Calculated properties

r2SCAN run on NbSc2KO6 in R3, No. 146, keeping the KLu2NbO6 lattice finished: computed smallest valence-to-conduction band gap at the same k-point = 3.914 eV